## chalcopyrite AgGaS2 (I-42d), Ga on Ag's site
HSE06 results
remark: further charges may be stable
(2+/0) thermodynamic transition level above the valence band edge: 1.50 eV
(2+/0) thermodynamic transition level below the conduction band edge: 0.78 eV

## SnAg₂Te₂Se (Cmc2₁), point defect Hᵢ
r2SCAN+rVV10 with HSE06 band edges results
remark: further charges may be stable
(+/−) thermodynamic transition level above the valence band edge: 0.52 eV
(+/−) thermodynamic transition level below the conduction band edge: 0.01 eV